Computed values

According to r2SCAN, KAlSi (#129) has a mean atomic volume of 24.9 Å^3/atom.